cubic BAs (F-43m)
functional: DFT (PBEsol)
harmonic mean of the directional hole effective masses: 0.233 mₑ

CaBe2Sb2 (P-3m1)
functional: DFT (PBEsol)
remark: doubtful: the gap is so narrow that the bands may be inverted
harmonic mean of the directional hole effective masses: 0.178 mₑ